DFT results

formula & space group & case & method & remark & result \\
\hline
CaScPb6 & P4/mmm & - & PET-OMat-S (machine-learned potential) & without LO-TO splitting & highest Γ-point phonon frequency 137 cm^-1 \\
CoPtAgCu & Pmm2 & - & EAM (force field) & without LO-TO splitting & highest Γ-point phonon frequency 251 cm^-1 \\
Hf3PtSe8 & P1 & -2% biaxial strain in the (001) plane & M06-SX & - & calculated VBM–CBM gap 1.14 eV \\
CoN & F-43m & +2% biaxial strain in the (110) plane, other dimensions held & HSE06 hybrid DFT & - & calculated VBM–CBM gap 0.00 eV \\